Task: estimate the DFT-r2SCAN result for the Cd7Hg8O16Pd (021) surface in P21/c, #14.
Answer: surface energy per unit area 0.5 J m-2

Task: estimate the HSEsol result for Pb2YSbO6 in R3.
Answer: calculated VBM–CBM gap 4.1 eV